| compound | symmetry | system | functional | remark | result |
|---|---|---|---|---|---|
| GaO | No. 92 | holes | HSE06 + spin-orbit coupling | The holes are so heavy that they may hop rather than move in bands, which the calculation assumes | Seebeck coefficient at room temperature and a carrier concentration of 1e+18 cm⁻³ 832 μV/K; Seebeck coefficient at room temperature and a carrier concentration of 1e+19 cm⁻³ 633 μV/K; Seebeck coefficient at room temperature and a carrier concentration of 1e+20 cm⁻³ 434 μV/K; Seebeck coefficient at room temperature and a carrier concentration of 1e+21 cm⁻³ 233 μV/K |
| SbTeSe | No. 12 | holes | r2SCAN + spin-orbit coupling | The undoped crystal's own electrons and holes change the coefficient by 10 μV/K or more up to 10¹⁹ per cm³ at 300 K, up to 10²⁰ at 600 K and up to 10²⁰ at 900 K, and the second set's often at heavier doping and lower temperature too. Those values, of which some even have their sign reversed, hang on the overlap, and on giving electrons and holes the same relaxation time. r2SCAN can close a real gap. HSE06 gives these bands a gap of 0.21 eV | Seebeck coefficient at room temperature and a carrier concentration of 1e+18 cm⁻³ 7 μV/K; Seebeck coefficient at room temperature and a carrier concentration of 1e+19 cm⁻³ 77 μV/K; Seebeck coefficient at room temperature and a carrier concentration of 1e+20 cm⁻³ 163 μV/K; Seebeck coefficient at room temperature and a carrier concentration of 1e+21 cm⁻³ 67 μV/K |
| SrBa2B6O12 | No. 167 | free carriers (electrons) | HSE06 + spin-orbit coupling | - | Seebeck coefficient at room temperature and a carrier concentration of 1e+18 cm⁻³ -422 μV/K; Seebeck coefficient at room temperature and a carrier concentration of 1e+19 cm⁻³ -229 μV/K; Seebeck coefficient at room temperature and a carrier concentration of 1e+20 cm⁻³ -78 μV/K |
| AgLaCaF6 | No. 143 | free carriers (electrons) | HSE06 + spin-orbit coupling | - | Seebeck coefficient at room temperature and a carrier concentration of 1e+18 cm⁻³ -452 μV/K; Seebeck coefficient at room temperature and a carrier concentration of 1e+19 cm⁻³ -256 μV/K; Seebeck coefficient at room temperature and a carrier concentration of 1e+20 cm⁻³ -89 μV/K; Seebeck coefficient at room temperature and a carrier concentration of 1e+21 cm⁻³ -21 μV/K |
| Zr2O(PO4)2 | Cmce | holes | HSE06 + spin-orbit coupling | - | Seebeck coefficient at room temperature and a carrier concentration of 1e+18 cm⁻³ 684 μV/K; Seebeck coefficient at room temperature and a carrier concentration of 1e+19 cm⁻³ 486 μV/K; Seebeck coefficient at room temperature and a carrier concentration of 1e+20 cm⁻³ 290 μV/K; Seebeck coefficient at room temperature and a carrier concentration of 1e+21 cm⁻³ 117 μV/K |
| parakeldyshite (Na2ZrSi2O7) | P-1 | electrons | r2SCAN + spin-orbit coupling | - | Seebeck coefficient at room temperature and a carrier concentration of 1e+18 cm⁻³ -448 μV/K; Seebeck coefficient at room temperature and a carrier concentration of 1e+19 cm⁻³ -255 μV/K; Seebeck coefficient at room temperature and a carrier concentration of 1e+20 cm⁻³ -98 μV/K; Seebeck coefficient at room temperature and a carrier concentration of 1e+21 cm⁻³ -40 μV/K |
| CaSrO2 | No. 166 | free carriers (electrons) | r2SCAN + spin-orbit coupling | - | Seebeck coefficient at room temperature and a carrier concentration of 1e+18 cm⁻³ -524 μV/K; Seebeck coefficient at room temperature and a carrier concentration of 1e+19 cm⁻³ -327 μV/K; Seebeck coefficient at room temperature and a carrier concentration of 1e+20 cm⁻³ -146 μV/K; Seebeck coefficient at room temperature and a carrier concentration of 1e+21 cm⁻³ -38 μV/K |
| ZnBaO2 | No. 63 | free carriers (electrons) | HSE06 + spin-orbit coupling | - | Seebeck coefficient at room temperature and a carrier concentration of 1e+18 cm⁻³ -358 μV/K; Seebeck coefficient at room temperature and a carrier concentration of 1e+19 cm⁻³ -173 μV/K; Seebeck coefficient at room temperature and a carrier concentration of 1e+20 cm⁻³ -50 μV/K |
| YZn3N3 | P63/mmc | electrons | r2SCAN + spin-orbit coupling | - | Seebeck coefficient at room temperature and a carrier concentration of 1e+18 cm⁻³ -264 μV/K; Seebeck coefficient at room temperature and a carrier concentration of 1e+19 cm⁻³ -100 μV/K; Seebeck coefficient at room temperature and a carrier concentration of 1e+20 cm⁻³ -30 μV/K |
| BiSF | No. 62 | free carriers (electrons) | HSE06 + spin-orbit coupling | - | Seebeck coefficient at room temperature and a carrier concentration of 1e+18 cm⁻³ -568 μV/K; Seebeck coefficient at room temperature and a carrier concentration of 1e+19 cm⁻³ -371 μV/K; Seebeck coefficient at room temperature and a carrier concentration of 1e+20 cm⁻³ -182 μV/K; Seebeck coefficient at room temperature and a carrier concentration of 1e+21 cm⁻³ -38 μV/K |
| Ag2GeF6 | No. 14 | holes | r2SCAN + spin-orbit coupling | The holes are so heavy that they may hop rather than move in bands, which the calculation assumes | Seebeck coefficient at room temperature and a carrier concentration of 1e+18 cm⁻³ 798 μV/K; Seebeck coefficient at room temperature and a carrier concentration of 1e+19 cm⁻³ 600 μV/K; Seebeck coefficient at room temperature and a carrier concentration of 1e+20 cm⁻³ 402 μV/K; Seebeck coefficient at room temperature and a carrier concentration of 1e+21 cm⁻³ 207 μV/K |
| vacancy-ordered double perovskite Cs2TeBr6 | No. 225 | free carriers (electrons) | r2SCAN + spin-orbit coupling | - | Seebeck coefficient at room temperature and a carrier concentration of 1e+18 cm⁻³ -514 μV/K; Seebeck coefficient at room temperature and a carrier concentration of 1e+19 cm⁻³ -318 μV/K; Seebeck coefficient at room temperature and a carrier concentration of 1e+20 cm⁻³ -140 μV/K; Seebeck coefficient at room temperature and a carrier concentration of 1e+21 cm⁻³ -36 μV/K |